Simulation summary

* Hf3TiS3Se5, N_Se center (site 1 of 5) in a sheet, 1-in-15 replacement: DFT-r2SCAN length of lattice vector a 3.652 angstrom, length of lattice vector b 12.59 angstrom, thickness between the outermost atoms 3.334 angstrom, doped-site bond distance d_avg, averaged over the 3 nearest neighbours 1.965 angstrom, ΔA_atom/A_atom -1.862 %
* La2MnIr3P4 (P-4m2), Mo substituting for Mn, 1 in 4: DFT-HSE06 DOS within ~0.4 eV of EF 0.299 states/eV per atom, degree of spin polarisation around EF 7.84 %, total spin moment ms of the cell 12.54 μ_B, largest local spin magnetic moment μ_spin 4.156 μ_B
* hexagonal Zr2RuGa3 (P63/mmc): DFT-PBEsol average volume per atom 16.4 Å3/atom
* ZnCdAs2O7 (P1): DFT (LDA) (remark: doubtful: it includes the strain energy of another functional's geometry) formation energy from the elements -1.49 eV atom⁻¹
* hexagonal MoSTe (P63mc), P_S center, 1-in-8 replacement: r²SCAN+rVV10 calculated HOMO-LUMO gap 0.000 eV
* monoclinic Cd3ZnHg2O6 (C2/m): DFT (LDA) (remark: doubtful: it includes the strain energy of another functional's geometry) formation energy from the elements -1.00 eV atom⁻¹
* tetragonal AuZn2Ga(110) (P4/mmm), film thickness 4.9 Å: DFT-HSE06 DOS within ~0.2 eV of EF 0.260 states/eV per atom
* tetragonal HgS (P42/mnm), Au_Hg center, 1-in-16 replacement: SOGGA11 substitutional energy 1.74 eV